Computed values

## fluorinated monoclinic HfO2(-111), with 18.3 F per nm², surface Hf atom (bonded to 4 O and 4 F; 2.4 Å below the adsorbate-free surface's top heavy atom) beside reacted AlMe3 (split into CH3Al (on F) and C2H6 (with no bond to the surface)), coverage 0.76 per nm²
r²SCAN on r²SCAN+rVV10 geometries results
remark: the surface is metastable, as it has a lower form; other products may be lower
Bader charge of Hf (ground state): 2.27 e